Computed values

formula, system, theory, remark, result
a-In₂O₃, "O atom (bonded to 4 In; 3.80 Å from the defect) at an O vacancy (charge 0; the missing O was bonded to 3 In; nearest metals In at 1.9 Å, In at 2.0 Å, In at 2.3 Å, In at 2.5 Å and In at 3.4 Å)", LAK on r2SCAN geometries, "such values missed their lab check; a learned potential made the glass; it may ionize in a larger cell; includes a lasting rearrangement of the glass; the sign means little, as η is near 1", ¹⁷O quadrupolar coupling constant C_Q 2.55 MHz
amorphous phase of In-Ga-Zn-O with 2:1:2 cation stoichiometry, "O atom (bonded to 1 In, 1 Ga and 2 Zn; 3.80 Å from the defect) at interstitial H (charge +1; as a hydroxyl; nearest metals Zn at 2.5 Å, Zn at 2.5 Å, Ga at 2.5 Å, In at 2.7 Å and In at 3.2 Å)", DFT-r2SCAN, such values missed their lab check; a learned potential made the glass, ¹⁷O quadrupolar coupling constant C_Q -2.86 MHz; asymmetry ηQ of the quadrupole coupling tensor 0.15
amorphous In-Ga-Zn oxide (In:Ga:Zn = 5:1:6), "O atom (bonded to 1 In and 3 Zn; 3.21 Å from the defect) at an O vacancy holding one H (charge -1; as H on metal; the missing O was bonded to 1 In and 2 Zn; nearest metals Zn at 1.9 Å, Zn at 2.0 Å, In at 2.4 Å, In at 2.7 Å and Zn at 2.8 Å)", HSE06 on r2SCAN geometries, "such values missed their lab check; a learned potential made the glass; metals trap two of the electrons, and in HSE06 such forms are almost never as stable as charge +1; the sign means little, as η is near 1", ¹⁷O quadrupolar coupling constant C_Q -1.52 MHz
amorphous In-Ga-Zn oxide (In:Ga:Zn = 3:2:1), "O atom (bonded to 1 In, 1 Ga and 1 Zn at 1.83 to 2.15 Å), defect-free, quenched sample 3", LAK on r2SCAN geometries, such values missed their lab check; a learned potential made the glass, ¹⁷O quadrupolar coupling constant C_Q 4.49 MHz